DFT results

When CdZn4S2Te3 in Cm is calculated with HSE06, the calculated band gap E<sub>g</sub> is 1.91 eV.
When Ge<sub>2</sub>PTa<sub>6</sub> in P-62m is calculated with HSE06, the calculated band gap E<sub>g</sub> is 0.00 eV.
We ran MACE-MPA-0 (machine-learned potential) on P<sub>2</sub>Ru<sub>3</sub> in P-3m1 and found that its bulk modulus B<sub>0</sub> is 251 GPa.
We ran r2SCAN on Cs2Y2S3Te in P3m1 (-1.5% biaxial strain in the (0001) plane) and found that its lattice strain perpendicular to the (0001) planes is 0.833 %.